- Ag_4 on OH-covered monoclinic HfO2(-111) (terminal OH: 2.3 nm⁻², bridging OH: 2.3 nm⁻²), lowest form found, unreacted with the surface: HSE06+D3(BJ)//r2SCAN+rVV10 (remark: the same calculation in r2SCAN+rVV10 missed its lab check) binding energy per atom against isolated adatoms (positive if bound) 1.02 eV, binding energy per atom against free atoms (positive if bound) 1.75 eV, energy to split into adsorbed clusters of 2 and 2 atoms 0.56 eV
- TMS-functionalized α-cristobalite SiO2(101) with 2.4 O-TMS and 2.4 OH per nm², C atom (in a molecule with no bond to the surface; bonded to O and 2 C; one of 2 alike) of intact adsorbed 2,2,6,6-tetramethyl-3,5-heptanedione (enol), coverage 0.61 per nm²: r2SCAN ΔSCF on r2SCAN+rVV10 geometries (remark: its lab check passed, but had no case like this; one of several forms of this termination) core-level C 1s binding energy (from the vacuum level of the adsorbate-free surface, calibrated to one measured line) 292.18 eV
- alpha-Al2O3 in R-3c, #167, Cr_Al, charge -1, spin 2, about C1 symmetry, nucleus: Al with 6 O at 1.85 to 1.99 Å, 3.47 Å from the atom with the most spin: r2SCAN on HSE06 geometries quadrupole coupling eQVzz/h of ²⁷Al -5.67 MHz, net spin on the atom (in its Voronoi cell) 0.003 electrons